First-principles data

formula; case; method; remark; result
gaseous MoOCl(NEt2); name: chloro(diethylamido)oxomolybdenum; ωB97X-D3(BJ); a ground state's spin is unsure; "Hirshfeld charge of the molybdenum atom 0.67 e; Hirshfeld charge of the oxygen atom -0.35 e; Hirshfeld charge of the chlorine atom -0.28 e; NEt2 ligand charge (Hirshfeld) -0.03 e; net Hirshfeld spin population at the Mo site 1.77; net Hirshfeld spin population at the O site -0.01"
the gas-phase dissociation ScCl3(C2H4) → ScCl3 + C2H4; -; CCSD(T)//ωB97X-D3(BJ); not checked against measurements; bond dissociation energy at 0 K 0.88 eV
Si-terminated hexagonal MoSi₂(10-11) with one Mo atom 1.7 Å below the surface replaced by B; B moves off-site on relaxation; rev-vdW-DF2; this method missed its lab check on pure metals; ΔE_sub (B from BH₃(g) − 3/2 H₂(g), Mo to Mo(s)) 1.53 eV
Ga₂O₃ in the amorphous state; "Ga atom (bonded to 5 O; 3.81 Å from the defect) at interstitial H (charge -1; as H on metal; nearest metals Ga at 1.5 Å, Ga at 2.9 Å, Ga at 2.9 Å, Ga at 3.0 Å and Ga at 3.3 Å)"; r²SCAN; "such values missed their lab check; a learned potential made the glass; usually not the lowest form at this charge; the sign means little, as η is near 1"; "C_Q(⁷¹Ga) 22.6 MHz; EFG asymmetry parameter η 0.95"